Computed values

Q: What does RPBE give for hexagonal Sc-Nb-Ni compound ScNbNi$_{6}$ (0001) (space group #194) (remark: on the ScNi3 side of (0001), O next to Sc, H to Ni and Sc)?
A: The RPBE activation energy for H$_{2}$O* dissociation is 0.46 eV and the transition-state energy E$_{TS}$ for dissociative adsorption of H$_{2}$O with the RPBE functional is -0.07 eV.

Q: What does RPBE give for the (10$\bar{1}$2) facet of trigonal YHf$_{2}$N$_{3}$ (yttrium hafnium nitride) (space group #164) (remark: on (10−12), O next to Y, H to N and Y)?
A: The RPBE activation energy for H$_{2}$O* dissociation is 0.16 eV and the transition-state energy E$_{TS}$ for dissociative adsorption of H$_{2}$O with the RPBE functional is -0.319 eV.

Task: estimate the RPBE result for the (11$\bar{2}$1) facet of hexagonal Ti$_{2}$P (titanium phosphide) (space group #189) (remark: on the second side of (11−21), next to Ti).
Answer: RPBE activation energy for H$_{2}$O* dissociation 0.16 eV, transition-state energy E$_{TS}$ for dissociative adsorption of H$_{2}$O with the RPBE functional -0.70 eV and dissociative chemisorption energy of H$_{2}$O with fragments on neighbouring sites at the RPBE level -3.10 eV

Q: What does RPBE give for monoclinic O$_{4}$Y$_{2}$ (11$\bar{1}$) (space group #12) (remark: on (11−1), O next to Y, H to O and Y)?
A: The RPBE activation energy for H$_{2}$O* dissociation is 0.20 eV and the transition-state energy E$_{TS}$ for dissociative adsorption of H$_{2}$O with the RPBE functional is -0.33 eV.

Task: estimate the RPBE result for the (10-14) surface of HfZrN2 (space group R-3m) (remark: on (10−14), O next to Hf, H to Hf and N).
Answer: RPBE activation energy for H$_{2}$O* dissociation 0.26 eV and transition-state energy E$_{TS}$ for dissociative adsorption of H$_{2}$O with the RPBE functional -0.10 eV

Task: estimate the RPBE result for the (001) facet of tetragonal ScZr$_{4}$N$_{5}$ (scandium zirconium nitride) (space group #87) (remark: on (001), O next to Zr, H to N and Zr).
Answer: RPBE activation energy for H$_{2}$O* dissociation 0.22 eV and transition-state energy E$_{TS}$ for dissociative adsorption of H$_{2}$O with the RPBE functional -0.084 eV

Task: estimate the RPBE result for the (01-12) surface of YZr2N3 (space group P-3m1) (remark: on (01−12), O next to Y, H to N and Y).
Answer: RPBE activation energy for H$_{2}$O* dissociation 0.12 eV and transition-state energy E$_{TS}$ for dissociative adsorption of H$_{2}$O with the RPBE functional -0.35 eV

Q: What does RPBE give for the (01$\bar{1}$8) facet of rhombohedral Zr$_{3}$TiN$_{4}$ (zirconium titanium nitride) (space group #166) (remark: on (01−18), O next to Zr, H to N and Zr)?
A: The RPBE activation energy for H$_{2}$O* dissociation is 0.22 eV and the transition-state energy E$_{TS}$ for dissociative adsorption of H$_{2}$O with the RPBE functional is -0.15 eV.

Q: What does RPBE give for the (001) facet of tetragonal La$_{3}$V$_{2}$N$_{6}$ (lanthanum vanadium nitride) (space group #139) (remark: on (001), O next to La, H to La and N)?
A: The RPBE activation energy for H$_{2}$O* dissociation is 0.11 eV.

Q: What does RPBE give for hexagonal Gd-Cu compound GdCu$_{5}$ (10$\bar{1}$0) (space group #191) (remark: on the GdCu side of (10−10), O next to Gd, H to Cu)?
A: The RPBE activation energy for H$_{2}$O* dissociation is 0.27 eV and the transition-state energy E$_{TS}$ for dissociative adsorption of H$_{2}$O with the RPBE functional is -0.36 eV.

Q: What does RPBE give for orthorhombic La-Ga compound La$_{3}$Ga$_{4}$ (001) (space group #71) (remark: on (001), O next to La, H to Ga and La)?
A: The RPBE activation energy for H$_{2}$O* dissociation is 0.22 eV, the transition-state energy E$_{TS}$ for dissociative adsorption of H$_{2}$O with the RPBE functional is -0.27 eV and the dissociative chemisorption energy of H$_{2}$O with fragments on neighbouring sites at the RPBE level is -1.60 eV.

Q: What does RPBE give for orthorhombic La-Cu-Ga compound La$_{2}$Cu$_{2}$Ga (001) (space group #71) (remark: on (001), O next to La, H to Cu and La)?
A: The RPBE activation energy for H$_{2}$O* dissociation is 0.24 eV, the transition-state energy E$_{TS}$ for dissociative adsorption of H$_{2}$O with the RPBE functional is -0.322 eV and the dissociative chemisorption energy of H$_{2}$O with fragments on neighbouring sites at the RPBE level is -2.40 eV.

Task: estimate the RPBE result for orthorhombic Y-Co compound Y$_{3}$Co (010) (space group #62) (remark: on (010), next to Y).
Answer: RPBE activation energy for H$_{2}$O* dissociation 0.19 eV and transition-state energy E$_{TS}$ for dissociative adsorption of H$_{2}$O with the RPBE functional -0.49 eV

Task: estimate the RPBE result for the (021) surface of YZr3N4 (space group Cmmm) (remark: on (021), O next to Y, H to N and Y).
Answer: RPBE activation energy for H$_{2}$O* dissociation 0.12 eV and transition-state energy E$_{TS}$ for dissociative adsorption of H$_{2}$O with the RPBE functional -0.32 eV

Q: What does RPBE give for trigonal In$_{2}$NOTi$_{4}$ (10$\bar{1}$1) (space group #164) (remark: on (10−11), next to Ti)?
A: The RPBE activation energy for H$_{2}$O* dissociation is 0.30 eV, the transition-state energy E$_{TS}$ for dissociative adsorption of H$_{2}$O with the RPBE functional is -0.20 eV and the dissociative chemisorption energy of H$_{2}$O with fragments on neighbouring sites at the RPBE level is -1.87 eV.

Task: estimate the RPBE result for monoclinic Y-Ni-Rh compound Y$_{3}$NiRh (100) (space group #11) (remark: on the second side of (100), O next to Y, H to Ni and Y).
Answer: RPBE activation energy for H$_{2}$O* dissociation 0.19 eV, transition-state energy E$_{TS}$ for dissociative adsorption of H$_{2}$O with the RPBE functional -0.47 eV and dissociative chemisorption energy of H$_{2}$O with fragments on neighbouring sites at the RPBE level -2.48 eV